{"compound": "OH-terminated amorphous SiO2 (4.1 OH nm⁻²)", "system": "band of the Si-O stretch of O bonded to Ru and Si (the lower in wavenumber of 2 such; one mode per cell) at the reacting site after the step O-H* + O-Ru(EtCp)* → (O)2Ru* + EtCpH (earlier: Ru(EtCp)(dmpd) binds at O-H and loses dmpd as Hdmpd; dmpd = 2,4-dimethylpentadienyl), simulation cell of 1.5 nm²", "method": "GGA-PBEsol", "remark": "not checked against measurements; one small patch, and a learned potential made the glass; the product may have lower forms", "absolute IR intensity A per cell (E-field perpendicular to the surface) [km/mol]": 19}